Calculated properties

r²SCAN run on Re2MoB6 (R-3m, #166) finished: shear elastic modulus = 272 GPa, Young's modulus (Y) = 643 GPa
phonons alone in PBEsol, at 300 K run on YErSe2 (P4/mmm, #123) finished: electron MFP at 300 K = 3.7 nm
r²SCAN run on Ca2OBr2 (P21/m), (001) surface finished: valence band maximum below the vacuum level = 6.49 eV
r²SCAN run on ScYCa4N4 (P3m1, #156) finished: average volume per atom = 18.9 Å^3/atom